FeHPO₄ (P2₁, no. 4) by r2SCAN+U → cell volume per atom 10.6 Å3/atom
TiSbI₃Cl₄ (P6₃mc, no. 186), gap: HSE06, wavelength: 589, thickness: 500 by an independent-particle absorption spectrum (r2SCAN+D4, shifted to HSE06's gap) → calculated absorption onset relative to the band gap 0.03 eV, spread of the absorption onset energy E_onset between polarisations 0.00 eV, optical absorption coefficient α at 589 nm 0.00 per μm, theoretical maximum solar cell efficiency for a film 500 nm thick 12.3 %, index of refraction at 589 nm 2.38, Δn at 589 nm 0.199
Ir₂EuSi₂ (I4/mmm, no. 139) by GGA-PBE → bulk modulus B 140 GPa
CdMg₂CaS₄ (Pmn2₁, no. 31) by HSE → calculated min. direct gap 3.86 eV
NiAs-type VP (P6₃/mmc, no. 194) by GGA-PBE → shear modulus μ 108 GPa, elastic modulus (E) 267 GPa
VNdGe₃ (P6₃/mmc, no. 194) by r²SCAN → calculated density 7.13 g/cm^3, energy relative to competing phases -4 meV per atom, electronic density of states at the Fermi level N(EF) 0.15 per eV per atom
TaCs₂SbO₆ (Imma, no. 74) by HSE → calculated min. direct gap 3.89 eV
CNSF₃ (Cmc2₁, no. 36) by r2SCAN+D4 → E_form -0.69 eV per atom
AgNaCl₄ (P2₁/c, no. 14) by DD-r2SCANH with spin-orbit coupling → Eg^dir − Eg (DD-r2SCANH) 0.00 eV
TiVAl6 (P4/mmm) by r²SCAN → calculated density 3.60 g/cm^3, energy relative to competing phases 8 meV per atom, cohesive energy per atom 4.24 eV per atom, electronic density of states at the Fermi level N(EF) 0.32 per eV per atom
beta-Ag2Te (P21/c) by r2SCAN+rVV10 → calculated min. direct gap 0.33 eV
BiTlF₆ (Fm3̄m, no. 225) by HSE → calculated min. direct gap 2.69 eV
Ba(OH)₂·H₂O (Pmc2₁, no. 26) by r²SCAN → cell volume per atom 10.6 Å3/atom
TiUPaO₆ (Pc, no. 7) by r²SCAN → largest atom-resolved magnetic moment 1.72 Bohr magnetons, spontaneous magnetization 0.31 T, magnitude of the spin polarisation P at the Fermi energy 100 %, energy gain of the FM state over the most stable alternative spin configuration 6 meV per magnetic atom
TaHf₃Lu₃O₁₃ (R3, no. 146) by r2SCANh → calculated band gap Eg 5.14 eV
Ga₆Fe₄Mn₂Sc (Immm, no. 71) by r²SCAN → cell volume per atom 14.1 Å3/atom
MoP₃S₂ (P3̄m1, no. 164) by r2SCAN+rVV10 → frequency of the softest optical mode at the Brillouin-zone center 18 cm^-1, top of the phonon spectrum at Γ with the LO–TO correction applied 559 cm^-1
GaInAu₂ (P6₃/mmc, no. 194) by r²SCAN → cell volume per atom 20.7 Å3/atom
RhPt₂Se₆ (P3̄1m, no. 162) by r²SCAN → Se-p fraction of N(EF) 74 %
Be₄CoNb (P6/mmm, no. 191) by r²SCAN → calculated density 5.16 g/cm^3, cohesive energy per atom 4.54 eV per atom, electronic density of states at the Fermi level N(EF) 0.50 per eV per atom
SbO2F (Pnnm) by r2SCAN+rVV10 → bulk modulus B 61 GPa
white tin (Sn), spin-restricted by r2SCAN+rVV10 → calculated density 7.26 g/cm^3, cohesive energy per atom 3.39 eV per atom, electronic density of states at the Fermi level N(EF) 0.429 per eV per atom; vs expt.: Sn (I41/amd): cohesive energy 3.12 eV per atom (heats of formation); Sn (β (white), I41/amd): density 7.31 g/cm³ (293 K)
CaLuAgTe3 (R3m) by r²SCAN → E_form -1.28 eV per atom
BiCaNa (F4̄3m, no. 216) by r2SCAN+rVV10 → static k value 10.1